DFT results

quartz-type GeO₂, B_Ge center; DD-RSH-CAM (remark: this method missed its lab check on levels); classical barrier to nonradiative capture (electron capture at charge 0) 0.35 eV